Calculated properties

According to r2SCAN+U, NiPd2F6 [P42/mnm] has a largest atomic magnetic moment of 1.72 μB, a spontaneous magnetization of 0.00 T and a FM stabilisation energy against the most favourable competing order of -62 meV per magnetic atom.
At the DFT (r2SCAN) level, the (010) surface plane of orthorhombic TlCu3Ti2S5 (thallium copper titanium sulfide) [Cmcm] shows a γ_surf of 0.45 J/m2.
According to DFT (r2SCAN), hexagonal Rb2GeF6 [P63mc] has a crystal density of 4.06 g/cc, an energy relative to competing phases of -63 meV atom⁻¹ and a cohesive energy E_c of 4.19 eV per atom.
According to DFT (r2SCAN), cubic intermetallic LaMgCu4 [F-43m] has an E_form of -0.15 eV per atom.
At the r2SCAN+U level, monoclinic NiIn2GeO6 [Pc] shows a largest atomic magnetic moment of 1.69 μB, a spontaneous magnetization of 0.00 T and a FM stabilisation energy against the most favourable competing order of -1 meV per magnetic atom.
At the r2SCAN+U level, Ti2RuO5 [Pmn21] shows an E_form of -2.65 eV per atom.
At the DFT (r2SCAN) level, tetragonal BaYGe2 (barium yttrium germanide) [P4/mmm] (remark: the magnetic order is undecided) shows a net magnetization of 0.00 Bohr magnetons per atom.
At the r2SCAN+rVV10 level, triclinic BiNbSb2Te6 [P1] shows a largest atomic magnetic moment of 0.59 μB, a spontaneous magnetization of 0.00 T, an abs((N_↑ − N_↓)/(N_↑ + N_↓)) at E_F of 4 % and a FM stabilisation energy against the most favourable competing order of -7 meV per magnetic atom.
According to DFT (r2SCAN), trigonal YFeZnGe2 (yttrium iron zinc germanide) [P3m1] has a net magnetization of 0.00 Bohr magnetons per atom.
In experiments on In2Te3 (F-43m), the formation enthalpy is -191.6 kJ/mol (298.15 K). According to r2SCAN+rVV10, rhombohedral In2Te3 (indium telluride) [R3m] (spin-unpolarized) has an E_form of -0.39 eV per atom.
At the r2SCAN+rVV10 level, monoclinic TcCCl7 [C2/m] shows an E_form of -0.70 eV per atom.
At the evGW0 level, orthorhombic Li2BeCl4 (lithium beryllium chloride) [Pnma] shows a calculated bandgap of 9.98 eV.